Computed values

Compound, Symmetry, Functional, Result
SmPO4, P6422, r2SCAN, square root of the per-axis mean-square displacement (MSD) of Sm at 0 K 0.032 Å; square root of the per-axis mean-square displacement (MSD) of P at 0 K 0.040 Å; square root of the per-axis mean-square displacement (MSD) of O at 0 K 0.059 Å
CuCr₃P₄O₁₆, Pm, r2SCAN+U, square root of the per-axis mean-square displacement (MSD) of Cu at 0 K 0.039 Å; square root of the per-axis mean-square displacement (MSD) of Cr at 0 K 0.037 Å; square root of the per-axis mean-square displacement (MSD) of P at 0 K 0.039 Å; square root of the per-axis mean-square displacement (MSD) of O at 0 K 0.054 Å
Ga₈Ag₃Er₃, Immm, r2SCAN, square root of the per-axis mean-square displacement (MSD) of Er at 0 K 0.035 Å; square root of the per-axis mean-square displacement (MSD) of Ag at 0 K 0.042 Å; square root of the per-axis mean-square displacement (MSD) of Ga at 0 K 0.044 Å
InCdSbS, R3m, r2SCAN+rVV10, square root of the per-axis mean-square displacement (MSD) of Cd at 0 K 0.048 Å; square root of the per-axis mean-square displacement (MSD) of In at 0 K 0.044 Å; square root of the per-axis mean-square displacement (MSD) of Sb at 0 K 0.041 Å; square root of the per-axis mean-square displacement (MSD) of S at 0 K 0.055 Å
Sn₂ZnY, P4/nmm, r2SCAN, square root of the per-axis mean-square displacement (MSD) of Y at 0 K 0.041 Å; square root of the per-axis mean-square displacement (MSD) of Zn at 0 K 0.057 Å; square root of the per-axis mean-square displacement (MSD) of Sn at 0 K 0.045 Å
BaAl(BO3)F2, P63/m, r2SCAN, square root of the per-axis mean-square displacement (MSD) of Ba at 0 K 0.038 Å; square root of the per-axis mean-square displacement (MSD) of Al at 0 K 0.045 Å; square root of the per-axis mean-square displacement (MSD) of B at 0 K 0.052 Å; square root of the per-axis mean-square displacement (MSD) of O at 0 K 0.057 Å; square root of the per-axis mean-square displacement (MSD) of F at 0 K 0.065 Å
Rb2NaMnF6, I4/mmm, r2SCAN+U, square root of the per-axis mean-square displacement (MSD) of Rb at 0 K 0.049 Å; square root of the per-axis mean-square displacement (MSD) of Na at 0 K 0.061 Å; square root of the per-axis mean-square displacement (MSD) of Mn at 0 K 0.041 Å; square root of the per-axis mean-square displacement (MSD) of F at 0 K 0.069 Å
PdTiGe, P6̄2m, r2SCAN, square root of the per-axis mean-square displacement (MSD) of Ti at 0 K 0.044 Å; square root of the per-axis mean-square displacement (MSD) of Pd at 0 K 0.038 Å; square root of the per-axis mean-square displacement (MSD) of Ge at 0 K 0.039 Å
Mg2Pt, I4/mcm, r2SCAN, square root of the per-axis mean-square displacement (MSD) of Mg at 0 K 0.059 Å; square root of the per-axis mean-square displacement (MSD) of Pt at 0 K 0.032 Å
schafarzikite-type MgSb₂O₄, -, r2SCAN, square root of the per-axis mean-square displacement (MSD) of Mg at 0 K 0.050 Å; square root of the per-axis mean-square displacement (MSD) of Sb at 0 K 0.037 Å; square root of the per-axis mean-square displacement (MSD) of O at 0 K 0.060 Å
orthorhombic antiperovskite Ca₃PN, -, r2SCAN, square root of the per-axis mean-square displacement (MSD) of Ca at 0 K 0.053 Å; square root of the per-axis mean-square displacement (MSD) of P at 0 K 0.057 Å; square root of the per-axis mean-square displacement (MSD) of N at 0 K 0.058 Å
CrIn₂ScO₆, R3, r2SCAN+U, square root of the per-axis mean-square displacement (MSD) of Sc at 0 K 0.040 Å; square root of the per-axis mean-square displacement (MSD) of In at 0 K 0.033 Å; square root of the per-axis mean-square displacement (MSD) of Cr at 0 K 0.035 Å; square root of the per-axis mean-square displacement (MSD) of O at 0 K 0.053 Å
polydymite (trinickel tetrasulfide), -, r2SCAN, square root of the per-axis mean-square displacement (MSD) of Ni at 0 K 0.040 Å; square root of the per-axis mean-square displacement (MSD) of S at 0 K 0.046 Å
CoSnO3, R3c, r2SCAN+U, square root of the per-axis mean-square displacement (MSD) of Co at 0 K 0.040 Å; square root of the per-axis mean-square displacement (MSD) of Sn at 0 K 0.029 Å; square root of the per-axis mean-square displacement (MSD) of O at 0 K 0.053 Å
BaWO4, P21/c, r2SCAN, square root of the per-axis mean-square displacement (MSD) of Ba at 0 K 0.038 Å; square root of the per-axis mean-square displacement (MSD) of W at 0 K 0.029 Å; square root of the per-axis mean-square displacement (MSD) of O at 0 K 0.060 Å
AlYBa₂S₅, Cmc2₁, r2SCAN+rVV10, square root of the per-axis mean-square displacement (MSD) of Ba at 0 K 0.040 Å; square root of the per-axis mean-square displacement (MSD) of Y at 0 K 0.040 Å; square root of the per-axis mean-square displacement (MSD) of Al at 0 K 0.053 Å; square root of the per-axis mean-square displacement (MSD) of S at 0 K 0.053 Å
ordered Sr₀.₇₅Ca₀.₂₅Se, Cmmm, r2SCAN+rVV10, square root of the per-axis mean-square displacement (MSD) of Sr at 0 K 0.043 Å; square root of the per-axis mean-square displacement (MSD) of Ca at 0 K 0.054 Å; square root of the per-axis mean-square displacement (MSD) of Se at 0 K 0.044 Å
Ba2YInS5, Cmc21, r2SCAN+rVV10, square root of the per-axis mean-square displacement (MSD) of Ba at 0 K 0.040 Å; square root of the per-axis mean-square displacement (MSD) of Y at 0 K 0.040 Å; square root of the per-axis mean-square displacement (MSD) of In at 0 K 0.042 Å; square root of the per-axis mean-square displacement (MSD) of S at 0 K 0.054 Å
BaMg3GeN4, Cm, r2SCAN, square root of the per-axis mean-square displacement (MSD) of Ba at 0 K 0.036 Å; square root of the per-axis mean-square displacement (MSD) of Mg at 0 K 0.050 Å; square root of the per-axis mean-square displacement (MSD) of Ge at 0 K 0.035 Å; square root of the per-axis mean-square displacement (MSD) of N at 0 K 0.055 Å
C₁₄H₁₂Co₃N₂O₁₂, P1̄, r2SCAN+rVV10, square root of the per-axis mean-square displacement (MSD) of N at 0 K 0.058 Å; square root of the per-axis mean-square displacement (MSD) of H at 0 K 0.135 Å; square root of the per-axis mean-square displacement (MSD) of Co at 0 K 0.044 Å; square root of the per-axis mean-square displacement (MSD) of C at 0 K 0.057 Å; square root of the per-axis mean-square displacement (MSD) of O at 0 K 0.065 Å
InAlTeO6, P-31c, r2SCAN, square root of the per-axis mean-square displacement (MSD) of In at 0 K 0.032 Å; square root of the per-axis mean-square displacement (MSD) of Al at 0 K 0.043 Å; square root of the per-axis mean-square displacement (MSD) of Te at 0 K 0.027 Å; square root of the per-axis mean-square displacement (MSD) of O at 0 K 0.051 Å
AlH₃ (aluminum hydride), Pnnm, r2SCAN, square root of the per-axis mean-square displacement (MSD) of Al at 0 K 0.054 Å; square root of the per-axis mean-square displacement (MSD) of H at 0 K 0.143 Å
Sr₃TeSe₂, P3̄m1, r2SCAN+rVV10, square root of the per-axis mean-square displacement (MSD) of Sr at 0 K 0.044 Å; square root of the per-axis mean-square displacement (MSD) of Te at 0 K 0.040 Å; square root of the per-axis mean-square displacement (MSD) of Se at 0 K 0.045 Å
VAlSr₂O₅, Ima2, r2SCAN+U, square root of the per-axis mean-square displacement (MSD) of Sr at 0 K 0.039 Å; square root of the per-axis mean-square displacement (MSD) of Al at 0 K 0.042 Å; square root of the per-axis mean-square displacement (MSD) of V at 0 K 0.038 Å; square root of the per-axis mean-square displacement (MSD) of O at 0 K 0.057 Å